* brookite TiO₂ (space group Pbca): LDA total energy with respect to the anatase phase -3.93 meV atom⁻¹
* stishovite (SiO₂) (space group P4₂/mnm): PBEsol total energy with respect to the anatase phase -65.95 meV atom⁻¹